K4P3 [Cmcm] | r²SCAN+rVV10 | K 3p orbital occupancy per atom 6.0 | band center ε_3p − EF of occupied K states -15.15 eV | P 3p orbital occupancy per atom 4.1 | band center ε_3p − EF of occupied P states -2.50 eV
C8H15F3N4O4 [P2_1] | r²SCAN+rVV10 | C 2p orbital occupancy per atom 2.3 | occupied C 2p band centre relative to the VBM -5.14 eV | H 1s orbital occupancy per atom 0.6 | occupied H 1s band centre relative to the VBM -5.78 eV | O 2p orbital occupancy per atom 4.7 | occupied O 2p band centre relative to the VBM -2.52 eV
NaAgSr2Cl6 [R3] | r²SCAN+rVV10 | mean atoms-in-molecules (AIM) basin volume for Na 8.9 Å3 | mean atoms-in-molecules (AIM) basin volume for Ag 20.0 Å3 | mean atoms-in-molecules (AIM) basin volume for Sr 19.2 Å3 | mean atoms-in-molecules (AIM) basin volume for Cl 34.2 Å3
TlBa4SbO8 [Cmmm] | r²SCAN | electron DOS mass mde 0.47 m0 | conduction band effective density of states Nc at 300 K 8.2e+18 cm⁻³ | energy offset of the second conduction band from the first 1.83 eV | hole effective mass mp* 1.7 m0 | density of states effective mass of holes 2.9 m0 | valence-band effective DOS at 300 K 1.3e+20 cm⁻³